Calculated properties

According to r2SCAN+rVV10, the band of the scissor of CH2 bonded to C and three Ru (one mode per cell) at the reacting site before the step ZnEt* → Zn* + Et* (earlier: ZnEt2 dissociates at its bond to Et) on clean Ru(0001) (cell covering 1.0 square nanometres) (remark: such values missed their lab check in r2SCAN+rVV10) has a harmonic wavenumber of 1189 cm⁻¹ and a harmonic band position after H → D exchange of 834 cm⁻¹.

According to PBEsol ΔSCF on r2SCAN+rVV10 geometries, an S atom (bonded to H and C, and to Hf of the surface; accepting an H bond from O) of intact adsorbed EtSH on hydroxylated (001) surface of monoclinic HfO2 with 7.6 bridging OH groups per nm² (surface coverage 0.95 nm⁻²) (remark: its lab check passed, but had no case like this) has a S 2p3/2 binding energy (referenced to the vacuum level of the adsorbate-free surface, calibrated to one measured line) of 168.97 eV.

At the DD-r2SCAN level, a Zr–Li defect pair (Zr_{Ga}–Li_{Ga}) in β-gallium oxide (C2/m) (lowest-energy structure taken separately for each charge) (remark: its two charges lie on unlike sites or axes; not checked against measurements) shows a (+1/0) donor level above the valence band of 1.60 eV, a pressure coefficient of the (+1/0) transition level relative to the valence band maximum of -14 meV/GPa and a pressure coefficient of EC − ε(+1/0) of 59 meV/GPa.

At the LAK on r2SCAN geometries level, an H atom (neighbours Zn at 1.68 Å (which has 3 O), In at 1.87 Å (4 O), Zn at 2.23 Å (4 O); nearest O at 2.57 and 2.62 Å) at interstitial H (charge -1; as H on metal; nearest metals Zn at 1.7 Å, In at 1.9 Å, Zn at 2.2 Å, Zn at 3.3 Å and In at 3.5 Å) in amorphous InGaZnO_x (In/Ga/Zn molar ratio 5/1/6) (remark: such values missed their lab check, which had only other elements; a learned potential made the glass; usually not the lowest form at this charge) shows a ²H quadrupole coupling constant C_Q of 0.064 MHz and an asymmetry parameter η of the electric field gradient tensor of 0.37.

According to r2SCAN on r2SCAN+rVV10 geometries, the reaction Si-O + H2 → Si-H + H-O of one molecule with one Si-O bond in densified vitreous SiO2 (one typical bond, r = 1.61 Å, θ(Si–O–Si) = 142°, nearest neighbors of attacked Si: 4 O, of leaving O: 2 Si) (remark: the same calculation in r2SCAN+rVV10 missed its lab check on reaction energies; the glass is a bond-switching model) has an energy change on reaction, starting from the free gas and the gas-free glass (negative when favoured) of 1.86 eV.

At the RPBE//rev-vdW-DF2 level, the reaction 5 TaI5(g) + 6 NH3(g) → Ta5N6(s) + 9 H2(g) + 25/2 I2(g) (remark: this method missed its lab check, putting depositions too far uphill) shows a reaction energy without zero-point or thermal corrections of 11.29 eV, a reaction free energy ΔG(T = 200 °C, pi = 1 bar for each gas) of 3.98 eV, a reaction free energy ΔG(T = 300 °C, pi = 1 bar for each gas) of 2.90 eV and a reaction free energy ΔG(T = 400 °C, pi = 1 bar for each gas) of 1.82 eV.

At the ωB97X-D3(BJ) level, the reactant complex of the gas-phase abstraction Ga(C2H5)3 + Br → Ga(CH3CH)(C2H5)2 + HBr (doublet) shows a S − S(separated reactants) at 298 K and 1 bar of -104.6 J/(mol K), a r(Ga–Br) for the extra bond linking the two reactants of 2.34 Å, a Mayer bond order of the extra gallium–bromine bond connecting the two reactant fragments of 0.95, a Hirshfeld fragment charge (first reactant) of 0.28 e and a net spin population on the first reactant fragment of 0.97.

According to harmonic transition-state theory on optB88-vdW//rev-vdW-DF2, the reaction Ir(MeCp)(chd)* + H* → Ir(chd)* + MeCpH* on Ir(100) (MeCpH: 1-methylcyclopentadiene, chd: 1,3-cyclohexadiene) (remark: the same calculation in rev-vdW-DF2 missed its lab check on barriers; an adsorbate's ring lies on the surface, and has nearly left its metal; the saddle is only one stage's, and another may be higher; the barrier may be far too high, as the path may not begin at the reactant's lowest pose; DFT didn't follow the whole path) has a log10 of the forward reaction rate per site in s⁻¹ at unit coverages and 200 °C of 1.0, a log10 of the forward reaction rate per site in s⁻¹ at unit coverages and 300 °C of 3.1 and a log10 of the forward reaction rate per site in s⁻¹ at unit coverages and 400 °C of 4.6.

According to RPBE//rev-vdW-DF2, the reaction Co(tmeda)Cl2* → Co(CH3N(CH3)CH2CHN(CH3)CH3)Cl2* + H* on Co(0001) (tmeda: tetramethylethylenediamine) (remark: the barrier may be far too high, as the path may not begin at the reactant's lowest pose; it probably has a faster way to split; further bonds break past the saddle) has an Ea,app (from the gas-phase reactant) of 2.60 eV.

According to HSE06 on r2SCAN geometries, an O atom (bonded to 2 In and 1 Ga; 3.87 Å from the defect) at an O vacancy (charge 0; the missing O was bonded to 2 In and 2 Ga; nearest metals Ga at 1.7 Å, In at 2.3 Å, Ga at 2.4 Å, In at 2.5 Å and Ga at 3.5 Å) in amorphous In-Ga-O with In:Ga = 3:1 (remark: such values missed their lab check; a learned potential made the glass; the structure isn't a minimum in HSE06; it may ionize in a larger cell) has a ¹⁷O quadrupole coupling constant (C_Q) of 5.75 MHz.

According to TASK, an O vacancy near the amorphous SiO2/β-Ga2O3(-201) interface (3.7 Å from interface 1 on the β-Ga2O3 side, 3-fold Ga-coordinated site) (remark: one site in one model; a nearby site is lower; a lower state of another sort isn't counted; not converged with the cell's size; the same calculation in HSE06 missed its lab check) has a Fermi-level position of the +2/0 charge-state crossover above the β-Ga2O3 VBM of 1.96 eV.

According to a mean-field microkinetic model on optB88-vdW//rev-vdW-DF2 (worse than guessing on published processes), thermal ALD of Pt on Pt(111) from Pt(CH3)3Cp, then O2, then CH3OH (doses: 10 Pa for 2 s then 100 Pa for 10 s then 100 Pa for 10 s, with 5 s purges) (remark: this model missed its lab check; depends on steps whose barriers are unknown; the precursor already loosens a ligand as it lands; the model has no sink for the precursor's carbon, so any that stays limits growth; no growth of Pt, with solid C favoured; that may be false, as this functional puts deposition too far uphill; not yet steady) has a net growth per cycle of platinum at a deposition temperature of 100 °C of 0.0065 atoms/nm².

At the DFT-r2SCAN level, Ta incorporated on the Ga sublattice in cubic gallium arsenide (overall spin moment 1 μB when the defect charge is +1, 2 μB when it is 0) (remark: this method missed its lab check) shows a (+1/0) donor level above the valence band of 0.37 eV and a (+1/0) donor level below the conduction band of 0.59 eV.

According to CCSD(T)//ωB97X-D3(BJ), the gas-phase dissociative ionization e⁻ + BMe2(OPh) → BMe(OPh)⁺ + CH3 + 2 e⁻ (remark: not checked against measurements) has a thermochemical reaction threshold ΔE(0 K) of 10.18 eV.

According to r2SCAN+rVV10, polar orthorhombic (Pca21) ZrO2 with La on 3.12% of the cation sites and Cl on 1.56% of the anion sites (fully relaxed, one Zr31LaO63Cl SQS, uniform switching through the tetragonal P4_2/nmc structure) has a cell volume per cation at the saddle point of 34.73 Å³ and a theoretical band gap (at the transition state) of 4.45 eV.

According to RPBE, an As dangling-bond centre with one As, one Ga and one In neighbour near the interface of Al2O3 and As-terminated In0.5Ga0.5As(001) (1.4 Å into the In0.5Ga0.5As from interface 2, the lower As-terminated (001) face of In0.5Ga0.5As against Al2O3, total charge 0, reaction: As-H + H′2 → As-H′ + HH′) (remark: one path at one site in one model; an end point may not be fully relaxed; more than one step, with one saddle converged; not checked against measurements) has a transition-state energy ETS referenced to the isolated neutral passivated dangling bond and H2(g) of 1.11 eV.